Computed values

HSE06 (partly with r2SCAN force constants) + T-matrix and Boltzmann transport gives Zn at an interstitial site in zinc blende aluminum arsenide (charge +2, defect conc. 1E20 cm-3, w/o free-carrier scattering) (remark: the same calculation in r2SCAN missed its lab check on dopants that give free carriers; the defect's scattering is probably a little low) a phonon thermal conductivity at 300 K including only the defect's force-constant perturbation and not its mass of 53.5 W m⁻¹ K⁻¹.
HISS gives interstitial F in wurtzite GaN (P63mc) (net spin 1 μB at charge 0 and 0 μB at charge -1) (remark: one charge is never the lowest (negative U); such barriers missed their lab check, and real ones can be far lower) a classical electron capture barrier at charge 0 from the configuration coordinate diagram of 0.39 eV.
DFT-r2SCAN gives Sn-doped InAs (F-43m, 6.25% of In sites substituted, 1.1×10²¹ cm⁻³) (charge-neutral periodic doping, cell fixed to the undoped r2SCAN+rVV10 lattice, dopant site symmetry -43m) (remark: not checked against measurements) an average bond length around Sn of 2.663 Å, a magnitude of the Sn off-centring from the lattice site of 0.00 Å and an average first-shell distance around the replaced atom in the undoped lattice of 2.634 Å.
DFT-PBEsol predicts that Pt3Sb2 (platinum antimonide) (Ibam) (r²SCAN geometry, c < a < b setting) has a mean Fermi velocity vF of 6.88 ×10⁵ m/s.
rev-vdW-DF2 gives an ordered monolayer of the alkene C14H25F3 (Si-H* + R-CH=CH2 → Si-CH2CH2R*, R = 12,12,12-trifluorododecyl) on Si(111) with every atop Si site capped by one H atom (molecular coverage 3.91 nm⁻², 2 per periodic cell) a number of gauche defects in the chains of 0 per cell, an average number of bonds formed with the substrate of 1 per molecule and an average distance from the adsorbate's C to the surface Si atoms it is bonded to of 1.92 Å.
DFT-r2SCAN gives an O atom (of a hydroxyl; neighbours Zn at 2.08 Å (which has 4 O), Zn at 2.09 Å (4 O), In at 2.32 Å (5 O); H at 0.974 Å; 0.97 Å from the defect) at an O vacancy holding two H (charge +2; as one H on metal and a hydroxyl; the missing O was bonded to 3 In and 1 Zn; nearest metals Zn at 2.1 Å, In at 2.1 Å, In at 2.2 Å, In at 2.7 Å and Zn at 2.8 Å) in non-crystalline In-Zn oxide of metal composition In:Zn = 1:3 (remark: not checked against measurements; a learned potential made the glass; without the cell's charged background, about 0.2 eV higher per unit of positive charge; with the core hole its sign may differ) an initial-state ΔBE(O 1s) vs. the O mean in the defect-free film of 0.88 eV and an initial-state O 1s core-level shift (CLS) from the same atom's binding energy in the pristine structure of 1.24 eV.
LAK on r2SCAN geometries predicts that an O atom (bonded to 1 In, 1 Ga and 1 Zn at 1.83 to 2.18 Å) in amorphous 2:2:1 indium-gallium-zinc oxide (pristine structure from quench run 8) (remark: such values missed their lab check; a learned potential made the glass; the sign means little, as η is near 1) has a ¹⁷O quadrupolar coupling constant C_Q of -2.78 MHz.
scalar-relativistic r2SCAN predicts that the isolated neutral Co–Ba diatomic system (classical trajectories on the repulsive branch of the lowest potential curve found, Ba impinging on stationary Co, laboratory impact energy) (remark: not checked against measurements) has an elastic stopping cross section at 333 eV of 574 eV Å², an elastic stopping cross section at 999 eV of 1130 eV Å², an elastic stopping cross section at 3330 eV of 2150 eV Å² and an elastic stopping cross section at 9991 eV of 3430 eV Å².
PBE0-D3(BJ)//ωB97X-D3(BJ) gives electron-impact ion-pair formation from gas-phase InHI2 giving InHI⁺ and I⁻ (remark: not checked against measurements) a thermochemical threshold at 0 K of 6.90 eV.
scalar-relativistic r2SCAN predicts that the isolated neutral Ar–Ar diatomic system (lowest unrestricted SCF solution located) has a ⟨S²⟩(R = 1 Å) of 2.00, a ⟨S²⟩(R = 1.1 Å) of 0.35, a ⟨S²⟩(R = 1.2 Å) of 0.00, a ⟨S²⟩(R = 1.3 Å) of 2.00, a ⟨S²⟩(R = 1.4 Å) of 2.00 and a ⟨S²⟩(R = 1.5 Å) of 0.00.
r2SCAN+rVV10 gives the reaction Hf* + F* + CH3OH(g) → Hf(OCH3)* + HF(g) at a top Hf atom (originally bonded to 6 F) on HfF4 (amorphous) (1.39 nm² supercell) (remark: not checked against measurements; one site of one small amorphous model) a reaction energy of ligand uptake of 0.02 eV.
LC-ωPBE-D3(BJ)/SMD//B3LYP-D4 with no outer waters gives the conversion of [VO2(H2O)4]⁺ plus C2H2O4 to [VO(C2HO4)(OH)(H2O)2]⁺ plus 2 H2O in aqueous medium (ligand, in any protonation state: oxalate) (remark: not checked against measurements, and ωB97M-V/SMD's mean absolute error on binding constants is 8.1 log units) a decimal logarithm of the equilibrium constant K at 25 °C of -1.1.
DFT-r2SCAN gives an In atom (neighbours O at 2.09, 2.12, 2.19, 2.20 and 2.20 Å; nearest metal Ga at 2.92 Å; 6.23 Å from the defect) at an O vacancy holding one H (charge 0; as H on metal; the missing O was bonded to 1 In, 1 Ga and 1 Zn; nearest metals Ga at 1.8 Å, Zn at 2.1 Å, In at 2.5 Å, Zn at 2.7 Å and Zn at 3.2 Å) in amorphous InGaZnO4 (remark: not checked against measurements; a learned potential made the glass; it may ionize in a larger cell; this method's Ga and In couplings were 30 to 70% too small in two measured radicals; the isotropic part lacks core polarization; this form is never the stable one in HSE06) an isotropic hyperfine constant A_iso of ¹¹⁵In of 109 MHz, a ¹¹⁵In hyperfine coupling tensor principal component (smallest in magnitude) of 108 MHz, a second-strongest principal hyperfine coupling to the indium-115 nucleus of 109 MHz and a principal hyperfine parameter Aii of ¹¹⁵In (largest in magnitude) of 109 MHz.
DFT-r2SCAN gives the Ta-terminated rock-salt TaN(111) / Al-terminated θ-CuAl2(110) junction (lower crystal first, 7:3 ratio of surface cells, max. strain 1.6%, 17° between close-packed directions of adjacent crystals) (remark: an idealized interface; a lower structure may exist) an interlayer spacing (between the lower TaN and the upper CuAl2) of 2.25 Å, a minimum distance between N in the bottom TaN layer and Al in the top CuAl2 layer of 3.52 Å, a minimum distance between N in the bottom TaN layer and Cu in the top CuAl2 layer of 3.30 Å, a minimum distance between Ta in the bottom TaN layer and Al in the top CuAl2 layer of 2.69 Å and a minimum distance between Ta in the bottom TaN layer and Cu in the top CuAl2 layer of 2.57 Å.
DFT-PBEsol gives the band of the scissor of NH2 bonded to Si (one mode per cell) at the reacting site after the step N-H* + SiMe3Cl → N-SiMe3* + HCl on (0001) surface of β-Si3N4 bearing 6.0 NH2 and 6.0 NH per square nanometer (1.5 nm² surface cell) (remark: not checked against measurements; the product may have lower forms) a surface-normal component of the infrared intensity per cell of 18 km/mol.
DFT-r2SCAN predicts that a freestanding (0001) thin film (t = 0.85 nm) of ruthenium (P6_3/mmc) (4-layer slab at 300 K, current in the [11-20] direction, from site projections within atomic spheres) has a proportion of the total ballistic conductance G_bal in atomic plane 1, counting from the top of 30.1 %, a proportion of the total ballistic conductance G_bal in atomic plane 2, counting from the top of 20.0 %, a proportion of the total ballistic conductance G_bal in atomic plane 3, counting from the top of 20.0 % and a proportion of the total ballistic conductance G_bal in atomic plane 4, counting from the top of 29.9 %.
PBE0-D3(BJ)//ωB97X-D3(BJ) predicts that the gas-phase dissociative ionization e⁻ + SnMe3(CH2tBu) → SnMe2(CH2tBu) + CH3⁺ + 2 e⁻ (remark: not checked against measurements) has a thermochemical threshold at 0 K of 12.85 eV.
r2SCAN+rVV10 predicts that a gain peak (mostly the C-H stretch of CH3 bonded to N) in the infrared difference spectrum (after less before, reacting groups only, field normal to the surface, 20 cm-1 line width) of the step O-H* + SiMe2(NMe2)2 → O-SiMe(NMe2)2* + CH4 on amorphous SiO2 surface model (OH coverage = 4.1 nm⁻²) (1.5 nm² surface cell) (remark: not checked against measurements; one small patch, and a learned potential made the glass; the product may have lower forms) has an IR intensity gain per cell, expressed as a single line of equal peak height of 24 km/mol.
scalar-relativistic Hartree-Fock predicts that an isolated pair of neutral Cu and Os atoms (lowest electronic state found, relative to the separate atoms) (remark: not checked against measurements) has an interaction energy at a separation of 0.8 Å of 426.8 eV and an interaction energy at a separation of 0.9 Å of 252.4 eV.
ωB97M-V/SMD//B3LYP-D4 with 12 explicit outer waters predicts that the acid dissociation [Bi(OH)3(H2O)] ⇌ [Bi(OH)4]⁻ + H⁺ in water (remark: this method missed its lab check; the method's mean absolute error on like measurements is 1.6 log units) has a −log Ka at 25 °C of 11.4 and a ΔG° of reaction at 25 °C of 65.3 kJ/mol.
rev-vdW-DF2 predicts that NH2NH on Rh(111) with 11.9 preadsorbed F atoms per nm² (supercell area of 1.01 nm²) has a shortest N–Rh bond length between adsorbate and surface of 1.94 Å, a length of the longest N-H bond within the adsorbed species of 1.08 Å and a d_N–N of the adsorbed species of 1.25 Å.
PBE0-D3(BJ)//ωB97X-D3(BJ) gives the gas-phase dissociative electron attachment e⁻ + InMe2(dmp) → InMe(dmp) + CH3⁻ (dmp: 3-dimethylaminopropyl) (remark: not checked against measurements) a thermochemical threshold at 0 K of 2.78 eV.
B2GP-PLYP-D3(BJ)//ωB97X-D3(BJ) gives the gas-phase dissociative electron attachment e⁻ + SnMe3(OPh) → SnMe3 + OPh⁻ (remark: not checked against measurements) a thermochemical threshold at 0 K of 0.77 eV.
optB88-vdW//rev-vdW-DF2 predicts that CH3C(CH2)C(CH2)CH2* → CH3C(CH)C(CH2)CH2* + H* on the Al-terminated RuAl(100) surface (remark: the same calculation in rev-vdW-DF2 missed its lab check) has a forward activation barrier from the adsorbed reactant of 1.38 eV.
HSE06-D3//r2SCAN+rVV10 gives GeH4-adsorbed hydroxylated anatase TiO2 (001) surface, 4.7 terminal OH groups/nm² (molecularly adsorbed at 0.78 per nm²) (remark: not checked against measurements; the real surface's reconstruction is left out) an E_slab+ads − E_slab − E_ads,free of -0.36 eV.
r2SCAN on r2SCAN+rVV10 geometries predicts that the reaction Si-H + HCl → Si-Cl + H2 of one molecule with one Si-H bond in amorphous SiC:H with a hydrogen content of 42 at.% (simulation cell Si40C44H60) (minimum over the sampled bonds of this type) (remark: barely checked against measurements; the glass is a bond-switching model; probably about 0.2 eV too low, to judge by coupled cluster on molecules) has a transition-state energy relative to the gas-phase molecule and pristine glass of 0.99 eV.
DFT-HSE06 gives oxygen vacancy (V_O) close to the interface between amorphous HfO2 and amorphous InGa3Zn2O8 (interface 2, depth 4.0 Å into a-InGa3Zn2O8, CN(Ga) = 1, CN(In) = 3) (remark: one site in one model; the glass itself may hold the carrier; includes a wider rearrangement of the stack; not converged with the cell's size; a lower structure may be missing; this method missed its lab check; includes rebonding) a configuration-coordinate difference ΔQ between the +2 and 0 charge states of 37.6 amu^½ Å.
a mean-field microkinetic model on RPBE//rev-vdW-DF2 (worse than guessing on published processes) predicts that Mo growth on Mo(321) by thermal ALD, half-cycle A: MoCl4, half-cycle B: O2 (doses: 10 Pa for 2 s then 100 Pa for 10 s, with 5 s purges) (remark: this model missed its lab check; every site acts as a step edge in the model; saturation is unsure, as dense layers rebuild the surface; no growth of Mo, with solid Mo4O11 favoured; that may be false, as this functional puts deposition too far uphill) has a net areal density of Mo atoms added per cycle at 100 °C of 0.00 atoms/nm², a net areal density of Mo atoms added per cycle at 200 °C of 0.00 atoms/nm², a net areal density of Mo atoms added per cycle at 300 °C of 0.00 atoms/nm² and a net areal density of Mo atoms added per cycle at 400 °C of 0.00 atoms/nm².
harmonic transition-state theory on optB88-vdW//rev-vdW-DF2 predicts that the reaction CHCHO* → C2H2* + O* on Pt(111) (remark: the same calculation in rev-vdW-DF2 missed its lab check on barriers) has a 200 °C forward rate constant, log10(k/s⁻¹) of -5.4, a 300 °C forward rate constant, log10(k/s⁻¹) of -2.3, a 400 °C forward rate constant, log10(k/s⁻¹) of 0.0 and a base-10 logarithm of the per-site reverse rate constant in s⁻¹ at 300 °C and unit coverages of 1.9.
DD-PBE0 predicts that oxygen interstitial defect in a-Ga-Zn-O, Ga/Zn = 1/5 (where the defect of charge 0 is a peroxide species, first O coordinated to Ga at 1.94 Å and Zn at 2.05 and 2.23 Å, second to Zn at 1.97 and 2.14 Å) (remark: a learned potential made the glass; not checked against measurements, and a related check on crystals missed; a single hole may be bound too weakly; one site in one model; a lower form of another sort isn't counted) has an effective correlation energy U_eff of -0.62 eV.
r2SCAN+rVV10 gives polar orthorhombic ZrO2 (space group Pca2_1) with 12.5% of the cations replaced by Nb and 6.25% of the anions replaced by N (0 GPa, Zr28Nb4O60N4 quasirandom supercell, single configuration, single domain, 1-axis on the long axis, 3-axis on the polarization vector as defined from cubic fluorite) (remark: not checked against measurements) a piezoelectric tensor component e33 of -1.54 C m⁻², a piezoelectric tensor component e31 of -2.13 C m⁻², a piezoelectric tensor component e32 of -2.12 C m⁻², a piezoelectric tensor component e15 of -0.38 C m⁻² and a piezoelectric tensor component e24 of 0.83 C m⁻².
CCSD(T)//ωB97X-D3(BJ) predicts that the BCl + F⁻ channel of DEA to gaseous BFCl (remark: not checked against measurements) has a thermochemical threshold at 0 K of 1.90 eV.